Computed values

HSE06-D3(BJ)//r2SCAN+rVV10 gives the reaction O-H* + SiH2(NEt2)2 → O-SiH2(NEt2)* + HNEt2 (first ligand exchange) on hydroxylated monoclinic-phase HfO2 (-111), OH site density 2.3 per nm² terminal plus 2.3 per nm² bridging (cell cross-section 1.31 nm² parallel to the surface) (remark: r2SCAN+rVV10 missed its lab check on barriers; a barrierless path may exist; a higher saddle may lie on the way; a lower path may exist; the by-product is still bonded; the reference surface relaxed to a lower form) a reverse barrier (from the adsorbed products) of 0.20 eV.